2×1-reconstructed (100) face of silicon with one hydrogen atom chemisorbed on every dimer atom, band of the rock of CH2 bonded to C and Si (mixed with the symmetric Si-O stretch of O bonded to C and Si; 2 modes per cell) at the reacting site after the step Si-H* + Si(nPr)(OMe)3 → Si-Si(nPr)(OMe)2* + MeOH, in-plane cell area of 1.2 nm² by r2SCAN+rVV10 (remark: the product may have lower forms) → intensity-weighted average harmonic wavenumber 700 cm⁻¹, harmonic frequency of the deuterated isotopologue (D replacing H) 605 cm⁻¹
SiO2(101) (α-cristobalite, 4.9 single silanols/nm²), band of the scissor of CH2 bonded to two C (one mode per cell) at the reacting site after the step O-H* + Ru(EtCp)(dmpd) → O-Ru(EtCp)* + Hdmpd (dmpd = 2,4-dimethylpentadienyl), in-plane cell area of 1.6 nm² by PBEsol (remark: such values missed their lab check in r2SCAN+rVV10; the product may have lower forms) → harmonic vibrational wavenumber ν̃ 1394 cm⁻¹